Simulation summary

## wurtzite MgO(11-20) surface, 9.9-Å-thick slab
PBEsol results
average nearest-neighbor distance: 1.939 angstrom
vertical distance between the film's topmost and bottommost nuclei: 8.217 angstrom
shortest interatomic contact: 1.903 angstrom

## B2 CoTi(110) surface, 6.3-Å-thick slab
PBE results
average nearest-neighbor distance: 2.499 angstrom
vertical distance between the film's topmost and bottommost nuclei: 4.292 angstrom
shortest interatomic contact: 2.405 angstrom

## SiC (R-3m), (11-20) surface, 6.2 Å film
PBE results
average nearest-neighbor distance: 1.680 angstrom
vertical distance between the film's topmost and bottommost nuclei: 4.715 angstrom
shortest interatomic contact: 1.352 angstrom

## monoclinic Sc2O3(100) surface, 10.8-Å-thick slab
PBEsol results
average nearest-neighbor distance: 2.053 angstrom
vertical distance between the film's topmost and bottommost nuclei: 9.765 angstrom
shortest interatomic contact: 1.999 angstrom

## β-Ga2O3(100) surface, 12.1-Å-thick slab
PBE results
average nearest-neighbor distance: 1.889 angstrom
vertical distance between the film's topmost and bottommost nuclei: 10.22 angstrom
shortest interatomic contact: 1.852 angstrom

## tetragonal IrCuAl2(110) surface (P4/mmm), 12.6-Å-thick slab
PBEsol results
average nearest-neighbor distance: 2.528 angstrom
vertical distance between the film's topmost and bottommost nuclei: 10.86 angstrom
shortest interatomic contact: 2.469 angstrom

## alpha-SnO (P4/nmm), two-dimensional (2D) nanosheet, N = 2 layers
PBE+D3(BJ) results
average nearest-neighbor distance: 2.248 angstrom
thickness t measured between outermost atomic centres: 7.159 angstrom
mean interlayer d-spacing: 4.812 angstrom

## anti-K2NiF4-type Ca4P2O(100) surface, 8.9-Å-thick slab
PBEsol results
average nearest-neighbor distance: 2.508 angstrom
vertical distance between the film's topmost and bottommost nuclei: 7.147 angstrom
shortest interatomic contact: 2.230 angstrom

## hexagonal ZrWC2(11-20) surface (P-6m2), 9.3-Å-thick slab
PBEsol results
average nearest-neighbor distance: 2.134 angstrom
vertical distance between the film's topmost and bottommost nuclei: 7.965 angstrom
shortest interatomic contact: 2.023 angstrom

## cubic CeSn3(111) surface (Pm-3m), 10.9-Å-thick slab
PBE results
average nearest-neighbor distance: 3.233 angstrom
vertical distance between the film's topmost and bottommost nuclei: 8.292 angstrom
shortest interatomic contact: 3.168 angstrom

## hexagonal PrHg2(11-20) surface (P6/mmm), 5.1-Å-thick slab
PBE results
remark: not the ground state
average nearest-neighbor distance: 3.270 angstrom
vertical distance between the film's topmost and bottommost nuclei: 3.128 angstrom
shortest interatomic contact: 3.252 angstrom

## monoclinic ordered Cd0.5Zn0.5Te(010) surface (Cm), 8.8-Å-thick slab
r2SCAN results
average nearest-neighbor distance: 2.656 angstrom
vertical distance between the film's topmost and bottommost nuclei: 7.315 angstrom
shortest interatomic contact: 2.588 angstrom